Calculated properties

unsupported (101) nanosheet comprising 7 cationic layers of m-Hf0.5Zr0.5O2 (P21/c), Hf and Zr in alternate planes, bare by one-shot HSE06 on r2SCAN+rVV10 orbitals and geometries (remark: this method missed its lab check; the k-mesh can miss a band edge) => ionisation energy (from the bulk band edge, mean of both faces) 7.02 eV